Calculated properties

- intermetallic Au8Zn3 [C2/m, no. 12]: optB86b-vdW (remark: doubtful: it includes the strain energy of another functional's geometry) formation energy -0.14 eV per atom
- CuBC4N4 [P-43m, no. 215]: r2SCAN meta-GGA mean electron effective mass 2.58 electron masses